Crystal	Symmetry	Case	Theory	Remark	Result
Hf2VMo2 intermetallic	R-3m	-	hybrid DFT (HSE06)	-	elastic constant C33 258.4 GPa; elastic constant C44 47.87 GPa; Hill-averaged Poisson ratio 0.373; longitudinal acoustic velocity (polycrystalline average) 4.380 km s⁻¹; isotropic aggregate VS 1.969 km s⁻¹; Debye temperature (elastic) 255.3 K
platinum zinc silver antimonide PtZnAgSb	F-43m	-	RPA@r2SCAN	-	formation energy 0.0 eV atom⁻¹
cobalt zinc antimonide CoZnSb	F-43m	-	DFT (r2SCAN)	-	atomic volume 17 A^3/atom
LiPdH	P4/mmm	-	optB88-vdW	-	ρλ along the c-axis 14.72 10⁻¹⁶ Ω m²
TiIrAgAl6	P4mm	-	DFT (LDA)	doubtful: it includes the strain energy of another functional's geometry	formation energy -0.2 eV atom⁻¹
Mg2AgInSe4	I-42m	at 1 GPa	DFT (r2SCAN)	-	unit cell dimension a 6.041 Å; unit-cell parameter c 11.68 Å; D_calc 4.575 g cm⁻³; mean distance to the closest neighbouring atom 2.574 Å; shortest In nearest-neighbour distance 2.585 Å; longest In bond length in the first coordination shell 2.585 Å
Al3As2Bi	Imm2	-	DD-RSH-CAM	-	theoretical energy gap 1.2 eV
Ge5C3	R3m	-	PET-OMAD-S (machine-learned potential)	without LO-TO splitting	highest Γ-point phonon frequency 915 cm-1
gamma-MgH2	Pbcn	started as Pbcn	PET-OMAD-S (machine-learned potential)	-	Debye temperature (elastic) 695.9 K
wurtzite beryllium telluride	P63mc	-	DFT (LDA)	doubtful: it includes the strain energy of another functional's geometry	E − EZB 4.79 meV/atom
MoAu2	Fd-3m	-	hybrid DFT (HSE06)	-	theoretical energy gap 0.0 eV
Ir2PdGa3 intermetallic	P4/mmm	shear strain of +3% between the [100] and [001] directions	DFT (r2SCAN)	-	mean distance to the closest neighbouring atom 2.608 Å; shortest Ga nearest-neighbour distance 2.595 Å; longest Ga bond length in the first coordination shell 3.247 Å
ordered PdSe0.5S1.5	P-3m1	-	PBEsol+DMFT	-	maximum long-time d-shell magnetic moment in the paramagnetic phase 0.045 μ_B; maximum equal-time d-shell moment 0.996 μ_B; mass enhancement m*/m 1.042
Au2PdZn intermetallic	P4/mmm	-	hybrid DFT (HSE06)	-	DOS within ~0.2 eV of EF 0.251 states/eV per atom; arithmetic mean of the Voigt and Reuss shear moduli 25.59 GPa; isotropic Young's modulus in the Voigt–Reuss–Hill (VRH) scheme 72.44 GPa; elastic constant C11 151.6 GPa; elastic constant C12 132.2 GPa; elastic constant C13 142.2 GPa
B3PAsSb	Cm	uniaxially strained by -1.6% along [100]	hybrid DFT (HSE06)	-	theoretical smallest valence-to-conduction band gap at the same k-point 1.730 eV
SrCuO6I	P312	+1.5% uniaxial strain along [1-100]	hybrid DFT (HSE06)	doubtful: two programs disagree under PBEsol	strain energy 1.454 meV/atom; uniaxial normal stress (compression negative) 2.311 GPa